1. MgPtTeO6 [P-31c]: r2SCAN shifted to the HSE06 gap n(0) 2.11, high-frequency dielectric constant 4.44, optical constant n at 589 nm 2.16, long-wavelength birefringence 0.212, 589 nm birefringence 0.235, Abbe number V_d 28
2. Lu3RuO7 (lutetium ruthenium oxide) [Amm2, No. 38]: r2SCAN shifted to the HSE06 gap n(0) 2.33, high-frequency dielectric constant 5.43, optical constant n at 589 nm 2.52, long-wavelength birefringence 0.031, 589 nm birefringence 0.034, E_onset (direct absorption, α = 1/μm) 2.50 eV
3. Sr3Fe2O6 (strontium iron oxide) [R-3c, No. 167]: r2SCAN+U shifted to the HSE06 gap n(0) 2.02, high-frequency dielectric constant 4.10, optical constant n at 589 nm 2.10, long-wavelength birefringence 0.158, 589 nm birefringence 0.207, E_onset (direct absorption, α = 1/μm) 3.26 eV
4. NaHfCl14 (sodium hafnium chloride) [P1, No. 1]: r2SCAN+rVV10 shifted to the HSE06 gap n(0) 2.03, high-frequency dielectric constant 4.12, long-wavelength birefringence 0.790, 589 nm birefringence 0.133, E_onset (direct absorption, α = 1/μm) 1.33 eV, calculated energy difference ΔE (absorption onset minus band gap) 0.05 eV
5. EuAl2Se4 (europium aluminum selenide) [Cccm, No. 66]: r2SCAN+rVV10 shifted to the HSE06 gap n(0) 2.19, high-frequency dielectric constant 4.81, optical constant n at 589 nm 2.26, long-wavelength birefringence 0.064, 589 nm birefringence 0.069, Abbe number V_d 22
6. Cs4K2BiAs (cesium potassium bismuth arsenide) [P-6m2, No. 187]: r2SCAN+rVV10 shifted to the HSE06 gap n(0) 2.69, high-frequency dielectric constant 7.22, optical constant n at 589 nm 1.47, long-wavelength birefringence 0.084, 589 nm birefringence 1.510, E_onset (direct absorption, α = 1/μm) 0.92 eV
7. M-type HoTaO4: r2SCAN shifted to the HSE06 gap n(0) 2.04, high-frequency dielectric constant 4.17, optical constant n at 589 nm 2.08, long-wavelength birefringence 0.091, 589 nm birefringence 0.099, Abbe number V_d 44
8. MnO2 (manganese oxide) [R-3m, No. 166]: r2SCAN+U+rVV10 shifted to the HSE06 gap n(0) 2.37, high-frequency dielectric constant 5.61, optical constant n at 589 nm 2.51, long-wavelength birefringence 0.498, 589 nm birefringence 0.575, Abbe number V_d 13 [expt.: MnO2 (phase not stated): refractive index 2.4]
9. C16H15ClN2O [P-1, No. 2]: r2SCAN+rVV10 shifted to the HSE06 gap n(0) 1.90, high-frequency dielectric constant 3.62, optical constant n at 589 nm 2.12, long-wavelength birefringence 0.694, 589 nm birefringence 1.144, E_onset (direct absorption, α = 1/μm) 2.51 eV
10. Cd(NH3)2S [C2/c, No. 15]: r2SCAN+rVV10 shifted to the HSE06 gap n(0) 1.96, high-frequency dielectric constant 3.85, optical constant n at 589 nm 2.03, long-wavelength birefringence 0.131, 589 nm birefringence 0.147, Abbe number V_d 19
11. CsBaPS4 [Pnma, No. 62]: r2SCAN+rVV10 shifted to the HSE06 gap n(0) 2.07, high-frequency dielectric constant 4.29, optical constant n at 589 nm 2.14, long-wavelength birefringence 0.023, 589 nm birefringence 0.031, Abbe number V_d 23
12. RbHg2GaF8 [P-1]: r2SCAN shifted to the HSE06 gap n(0) 1.61, high-frequency dielectric constant 2.58, optical constant n at 589 nm 1.63, long-wavelength birefringence 0.075, 589 nm birefringence 0.080, Abbe number V_d 44
13. KNa2Ni2O4 (potassium sodium nickel oxide) [P21/c, No. 14]: r2SCAN+U shifted to the HSE06 gap n(0) 1.97, high-frequency dielectric constant 3.90, optical constant n at 589 nm 2.38, long-wavelength birefringence 0.547, 589 nm birefringence 1.298, E_onset (direct absorption, α = 1/μm) 2.26 eV
14. CaMnZnH6 (calcium manganese zinc hydride) [P63/mmc, No. 194]: r2SCAN shifted to the HSE06 gap n(0) 2.49, high-frequency dielectric constant 6.20, optical constant n at 589 nm 3.09, long-wavelength birefringence 0.246, 589 nm birefringence 0.740, E_onset (direct absorption, α = 1/μm) 1.82 eV
15. C14H14CuIN2O2 [Pc, No. 7]: r2SCAN+rVV10 shifted to the HSE06 gap n(0) 1.96, high-frequency dielectric constant 3.84, optical constant n at 589 nm 1.95, long-wavelength birefringence 0.220, 589 nm birefringence 0.273, E_onset (direct absorption, α = 1/μm) 1.67 eV
16. K2BiF8 (potassium bismuth fluoride) [C2/m, No. 12]: r2SCAN shifted to the HSE06 gap n(0) 1.46, high-frequency dielectric constant 2.14, optical constant n at 589 nm 1.48, long-wavelength birefringence 0.138, 589 nm birefringence 0.166, Abbe number V_d 29